When PtP2O7 (space group P21/c) is calculated with DFT-r2SCAN, the cohesive energy with spin-orbit coupling is 4.96 eV/atom.

We ran DFT-r2SCAN on Sc₂WO₆ (space group P4₂/mnm) and found that its cohesive energy with spin-orbit coupling is 6.82 eV/atom.

We ran DFT-r2SCAN on Hf₃TiO₈ (space group P1̄) and found that its cohesive energy with spin-orbit coupling is 7.44 eV/atom.

We ran DFT-r2SCAN on La₃Ir₃O₁₁ (space group Pn3̄) and found that its cohesive energy with spin-orbit coupling is 5.88 eV/atom.

When WSF₄ (space group Pca2₁) is calculated with r2SCAN+rVV10, the cohesive energy with spin-orbit coupling is 4.79 eV/atom.

When monoclinic yttrium oxytungstate is calculated with DFT-r2SCAN, the cohesive energy with spin-orbit coupling is 6.96 eV/atom.

We ran DFT-r2SCAN on KHfS₂F (space group P2₁/m) and found that its cohesive energy with spin-orbit coupling is 5.12 eV/atom.

We ran DFT-r2SCAN on WO3 (space group P-421m) and found that its cohesive energy with spin-orbit coupling is 6.32 eV/atom. As measured, WO3 (P21/c) has a cohesive energy of 2439.8 kJ/mol (standard enthalpy of atomisation at 298 K).